Simulation summary

Q: What does scalar-relativistic r²SCAN give for an isolated pair of neutral Tc and La atoms (lowest electronic state found, the interaction energy over the bare nuclei's repulsion) (remark: not checked against measurements)?
A: The screening function at an interatomic distance of 0.8 Å is 0.0147, the screening function at an interatomic distance of 0.9 Å is 0.0104 and the screening function at an interatomic distance of 1 Å is 0.00718.

Q: What does scalar-relativistic r²SCAN give for a pair of neutral Sc and Pb atoms in vacuum (lowest-lying state found, rV(r)/(Z_1Z_2) in atomic units) (remark: not checked against measurements; lacks spin-orbit coupling, which matters here)?
A: The screening function at an interatomic distance of 1.6 Å is 0.00117, the screening function at an interatomic distance of 1.8 Å is 0.000541, the screening function at an interatomic distance of 2 Å is 0.000193, the screening function at an interatomic distance of 2.2 Å is 1.03e-05, the screening function at an interatomic distance of 2.4 Å is -0.000108 and the screening function at an interatomic distance of 2.6 Å is -0.000172.

Q: What does scalar-relativistic r²SCAN give for a pair of neutral Na and Zr atoms in vacuum (lowest-lying state found, rV(r)/(Z_1Z_2) in atomic units) (remark: not checked against measurements; r2SCAN's free Zr atom has a configuration that isn't the lowest in CCSD(T))?
A: The screening function at an interatomic distance of 1.4 Å is 0.00408, the screening function at an interatomic distance of 1.5 Å is 0.00296, the screening function at an interatomic distance of 1.6 Å is 0.00215, the screening function at an interatomic distance of 1.8 Å is 0.00116, the screening function at an interatomic distance of 2 Å is 0.000624 and the screening function at an interatomic distance of 2.2 Å is 0.000291.

Task: estimate the scalar-relativistic r²SCAN result for a pair of neutral P and Ge atoms in vacuum (lowest-lying state found, rV(r)/(Z_1Z_2) in atomic units) (remark: not checked against measurements).
Answer: screening function at an interatomic distance of 0.2 Å 0.263, screening function at an interatomic distance of 0.25 Å 0.205, screening function at an interatomic distance of 0.3 Å 0.160, screening function at an interatomic distance of 0.35 Å 0.126, screening function at an interatomic distance of 0.4 Å 0.101 and screening function at an interatomic distance of 0.45 Å 0.0827

Task: estimate the scalar-relativistic r²SCAN result for a pair of neutral B and Xe atoms in vacuum (lowest-lying state found, rV(r)/(Z_1Z_2) in atomic units) (remark: not checked against measurements).
Answer: screening function at an interatomic distance of 2.8 Å 5.26e-06 and screening function at an interatomic distance of 3 Å -2.18e-05

Q: What does scalar-relativistic r²SCAN give for an isolated pair of neutral Ca and Ti atoms (lowest electronic state found, the interaction energy over the bare nuclei's repulsion) (remark: not checked against measurements)?
A: The screening function at an interatomic distance of 0.2 Å is 0.267, the screening function at an interatomic distance of 0.25 Å is 0.212, the screening function at an interatomic distance of 0.3 Å is 0.167, the screening function at an interatomic distance of 0.35 Å is 0.133, the screening function at an interatomic distance of 0.4 Å is 0.106 and the screening function at an interatomic distance of 0.45 Å is 0.0862.

Task: estimate the scalar-relativistic r²SCAN result for a pair of neutral Mo and Pd atoms in vacuum (lowest-lying state found, rV(r)/(Z_1Z_2) in atomic units) (remark: not checked against measurements).
Answer: screening function at an interatomic distance of 0.7 Å 0.0236, screening function at an interatomic distance of 0.8 Å 0.0157, screening function at an interatomic distance of 0.9 Å 0.0104, screening function at an interatomic distance of 1 Å 0.00696, screening function at an interatomic distance of 1.1 Å 0.00470 and screening function at an interatomic distance of 1.2 Å 0.00317

Q: What does scalar-relativistic r²SCAN give for an isolated pair of neutral N and Sn atoms (lowest electronic state found, the interaction energy over the bare nuclei's repulsion) (remark: not checked against measurements)?
A: The screening function at an interatomic distance of 1.6 Å is -0.000342 and the screening function at an interatomic distance of 1.8 Å is -0.000951.

Q: What does scalar-relativistic r²SCAN give for a pair of neutral Y and Re atoms in vacuum (lowest-lying state found, rV(r)/(Z_1Z_2) in atomic units) (remark: not checked against measurements; lacks spin-orbit coupling, which matters here)?
A: The screening function at an interatomic distance of 1.1 Å is 0.00354, the screening function at an interatomic distance of 1.2 Å is 0.00236, the screening function at an interatomic distance of 1.3 Å is 0.00155, the screening function at an interatomic distance of 1.4 Å is 0.000986, the screening function at an interatomic distance of 1.5 Å is 0.000598 and the screening function at an interatomic distance of 1.6 Å is 0.000340.

Task: estimate the scalar-relativistic r²SCAN result for a pair of neutral Rb and La atoms in vacuum (lowest-lying state found, rV(r)/(Z_1Z_2) in atomic units) (remark: not checked against measurements; r2SCAN's free La atom has a configuration that isn't the lowest in CCSD(T)).
Answer: screening function at an interatomic distance of 3 Å -1.34e-05 and screening function at an interatomic distance of 3.25 Å -3.96e-05

Q: What does scalar-relativistic r²SCAN give for a pair of neutral B and Re atoms in vacuum (lowest-lying state found, rV(r)/(Z_1Z_2) in atomic units) (remark: not checked against measurements)?
A: The screening function at an interatomic distance of 0.2 Å is 0.222, the screening function at an interatomic distance of 0.25 Å is 0.169, the screening function at an interatomic distance of 0.3 Å is 0.132, the screening function at an interatomic distance of 0.35 Å is 0.105, the screening function at an interatomic distance of 0.4 Å is 0.0832 and the screening function at an interatomic distance of 0.45 Å is 0.0666.

Q: What does scalar-relativistic r²SCAN give for an isolated pair of neutral Mg and Ar atoms (lowest electronic state found, the interaction energy over the bare nuclei's repulsion) (remark: not checked against measurements)?
A: The screening function at an interatomic distance of 2.6 Å is 0.000433, the screening function at an interatomic distance of 2.8 Å is 0.000303, the screening function at an interatomic distance of 3 Å is 0.000208, the screening function at an interatomic distance of 3.25 Å is 0.000122, the screening function at an interatomic distance of 3.5 Å is 6.6e-05 and the screening function at an interatomic distance of 3.75 Å is 3.21e-05.

Q: What does scalar-relativistic r²SCAN give for a pair of neutral Cl and Hg atoms in vacuum (lowest-lying state found, rV(r)/(Z_1Z_2) in atomic units) (remark: not checked against measurements)?
A: The screening function at an interatomic distance of 2.2 Å is -0.000120.

Task: estimate the scalar-relativistic r²SCAN result for a pair of neutral Cl and Rh atoms in vacuum (lowest-lying state found, rV(r)/(Z_1Z_2) in atomic units) (remark: not checked against measurements).
Answer: screening function at an interatomic distance of 2 Å -0.000578

Task: estimate the scalar-relativistic r²SCAN result for an isolated pair of neutral Be and Ti atoms (lowest electronic state found, the interaction energy over the bare nuclei's repulsion) (remark: not checked against measurements).
Answer: screening function at an interatomic distance of 0.3 Å 0.208, screening function at an interatomic distance of 0.35 Å 0.167, screening function at an interatomic distance of 0.4 Å 0.136, screening function at an interatomic distance of 0.45 Å 0.113 and screening function at an interatomic distance of 0.5 Å 0.0951

Task: estimate the scalar-relativistic r²SCAN result for a pair of neutral Be and Ir atoms in vacuum (lowest-lying state found, rV(r)/(Z_1Z_2) in atomic units) (remark: not checked against measurements; lacks spin-orbit coupling, which matters here).
Answer: screening function at an interatomic distance of 0.7 Å 0.0251, screening function at an interatomic distance of 0.8 Å 0.0170, screening function at an interatomic distance of 0.9 Å 0.0114, screening function at an interatomic distance of 1 Å 0.00762, screening function at an interatomic distance of 1.1 Å 0.00502 and screening function at an interatomic distance of 1.2 Å 0.00323

Task: estimate the scalar-relativistic r²SCAN result for a pair of neutral V and Co atoms in vacuum (lowest-lying state found, rV(r)/(Z_1Z_2) in atomic units) (remark: not checked against measurements; r2SCAN's free V atom has a configuration that isn't the lowest in CCSD(T); r2SCAN's free Co atom has a configuration that isn't the lowest in CCSD(T)).
Answer: screening function at an interatomic distance of 1.4 Å 0.000383, screening function at an interatomic distance of 1.5 Å 3.11e-05, screening function at an interatomic distance of 1.6 Å -0.000158 and screening function at an interatomic distance of 1.8 Å -0.000310

Task: estimate the scalar-relativistic r²SCAN result for an isolated neutral Te–Te atom pair (lowest-lying state found, rV(r)/(Z_1Z_2) in atomic units) (remark: not checked against measurements).
Answer: screening function at an interatomic distance of 0.8 Å 0.0160, screening function at an interatomic distance of 0.9 Å 0.0115, screening function at an interatomic distance of 1 Å 0.00813, screening function at an interatomic distance of 1.1 Å 0.00580, screening function at an interatomic distance of 1.2 Å 0.00419 and screening function at an interatomic distance of 1.3 Å 0.00306

Q: What does scalar-relativistic r²SCAN give for a pair of neutral Ga and In atoms in vacuum (lowest-lying state found, rV(r)/(Z_1Z_2) in atomic units) (remark: not checked against measurements)?
A: The screening function at an interatomic distance of 0.3 Å is 0.128, the screening function at an interatomic distance of 0.35 Å is 0.100, the screening function at an interatomic distance of 0.4 Å is 0.0805, the screening function at an interatomic distance of 0.45 Å is 0.0647, the screening function at an interatomic distance of 0.5 Å is 0.0511 and the screening function at an interatomic distance of 0.6 Å is 0.0331.

Task: estimate the scalar-relativistic r²SCAN result for a pair of neutral Y and Pt atoms in vacuum (lowest-lying state found, rV(r)/(Z_1Z_2) in atomic units) (remark: not checked against measurements; lacks spin-orbit coupling, which matters here).
Answer: screening function at an interatomic distance of 1.8 Å -3.5e-05 and screening function at an interatomic distance of 2 Å -0.000204

Q: What does scalar-relativistic r²SCAN give for a pair of neutral Xe and W atoms in vacuum (lowest-lying state found, rV(r)/(Z_1Z_2) in atomic units) (remark: not checked against measurements; lacks spin-orbit coupling, which matters here)?
A: The screening function at an interatomic distance of 2 Å is 0.000230, the screening function at an interatomic distance of 2.2 Å is 0.000125, the screening function at an interatomic distance of 2.4 Å is 6.06e-05, the screening function at an interatomic distance of 2.6 Å is 2.8e-05, the screening function at an interatomic distance of 2.8 Å is 1.18e-05 and the screening function at an interatomic distance of 3 Å is 3.73e-06.

Q: What does scalar-relativistic r²SCAN give for a pair of neutral Ge and Ru atoms in vacuum (lowest-lying state found, rV(r)/(Z_1Z_2) in atomic units) (remark: not checked against measurements)?
A: The screening function at an interatomic distance of 1.3 Å is 0.00232, the screening function at an interatomic distance of 1.4 Å is 0.00147, the screening function at an interatomic distance of 1.5 Å is 0.000878, the screening function at an interatomic distance of 1.6 Å is 0.000437, the screening function at an interatomic distance of 1.8 Å is -8.14e-05 and the screening function at an interatomic distance of 2 Å is -0.000311.

Task: estimate the scalar-relativistic r²SCAN result for a pair of neutral Mn and I atoms in vacuum (lowest-lying state found, rV(r)/(Z_1Z_2) in atomic units) (remark: not checked against measurements).
Answer: screening function at an interatomic distance of 0.7 Å 0.0238, screening function at an interatomic distance of 0.8 Å 0.0169, screening function at an interatomic distance of 0.9 Å 0.0123, screening function at an interatomic distance of 1 Å 0.00887, screening function at an interatomic distance of 1.1 Å 0.00628 and screening function at an interatomic distance of 1.2 Å 0.00451

Q: What does scalar-relativistic r²SCAN give for a pair of neutral Cl and Pb atoms in vacuum (lowest-lying state found, rV(r)/(Z_1Z_2) in atomic units) (remark: not checked against measurements; lacks spin-orbit coupling, which matters here)?
A: The screening function at an interatomic distance of 1.6 Å is 0.000971, the screening function at an interatomic distance of 1.8 Å is 0.000245, the screening function at an interatomic distance of 2 Å is -0.000155 and the screening function at an interatomic distance of 2.2 Å is -0.000363.

Q: What does scalar-relativistic r²SCAN give for a pair of neutral O and K atoms in vacuum (lowest-lying state found, rV(r)/(Z_1Z_2) in atomic units) (remark: not checked against measurements)?
A: The screening function at an interatomic distance of 1.4 Å is 0.00171, the screening function at an interatomic distance of 1.5 Å is 0.000544, the screening function at an interatomic distance of 1.6 Å is -0.000444 and the screening function at an interatomic distance of 1.8 Å is -0.00188.

Task: estimate the scalar-relativistic r²SCAN result for an isolated pair of neutral Zn and Bi atoms (lowest electronic state found, the interaction energy over the bare nuclei's repulsion) (remark: not checked against measurements).
Answer: screening function at an interatomic distance of 0.8 Å 0.0122, screening function at an interatomic distance of 0.9 Å 0.00847 and screening function at an interatomic distance of 1 Å 0.00586

Q: What does scalar-relativistic r²SCAN give for a pair of neutral P and Cr atoms in vacuum (lowest-lying state found, rV(r)/(Z_1Z_2) in atomic units) (remark: not checked against measurements)?
A: The screening function at an interatomic distance of 0.2 Å is 0.269, the screening function at an interatomic distance of 0.25 Å is 0.216, the screening function at an interatomic distance of 0.3 Å is 0.172, the screening function at an interatomic distance of 0.35 Å is 0.136, the screening function at an interatomic distance of 0.4 Å is 0.109 and the screening function at an interatomic distance of 0.45 Å is 0.0889.

Task: estimate the scalar-relativistic r²SCAN result for an isolated neutral He–He atom pair (lowest-lying state found, rV(r)/(Z_1Z_2) in atomic units) (remark: this method missed its lab check on noble gases' repulsion below 80 eV).
Answer: screening function at an interatomic distance of 0.6 Å 0.194, screening function at an interatomic distance of 0.7 Å 0.156, screening function at an interatomic distance of 0.8 Å 0.122, screening function at an interatomic distance of 0.9 Å 0.0932, screening function at an interatomic distance of 1 Å 0.0700 and screening function at an interatomic distance of 1.1 Å 0.0518

Task: estimate the scalar-relativistic r²SCAN result for a pair of neutral Ge and Sn atoms in vacuum (lowest-lying state found, rV(r)/(Z_1Z_2) in atomic units) (remark: not checked against measurements).
Answer: screening function at an interatomic distance of 1.3 Å 0.00243, screening function at an interatomic distance of 1.4 Å 0.00166, screening function at an interatomic distance of 1.5 Å 0.00111, screening function at an interatomic distance of 1.6 Å 0.000717, screening function at an interatomic distance of 1.8 Å 0.000224 and screening function at an interatomic distance of 2 Å -4.37e-05

Q: What does scalar-relativistic r²SCAN give for a pair of neutral Ca and La atoms in vacuum (lowest-lying state found, rV(r)/(Z_1Z_2) in atomic units) (remark: not checked against measurements)?
A: The screening function at an interatomic distance of 0.6 Å is 0.0380, the screening function at an interatomic distance of 0.7 Å is 0.0263, the screening function at an interatomic distance of 0.8 Å is 0.0192 and the screening function at an interatomic distance of 0.9 Å is 0.0144.

Q: What does scalar-relativistic r²SCAN give for a pair of neutral N and Ge atoms in vacuum (lowest-lying state found, rV(r)/(Z_1Z_2) in atomic units) (remark: not checked against measurements)?
A: The screening function at an interatomic distance of 1.5 Å is -0.00142.

Task: estimate the scalar-relativistic r²SCAN result for a pair of neutral Na and Br atoms in vacuum (lowest-lying state found, rV(r)/(Z_1Z_2) in atomic units) (remark: not checked against measurements).
Answer: screening function at an interatomic distance of 1.8 Å 2.8e-05 and screening function at an interatomic distance of 2 Å -0.000843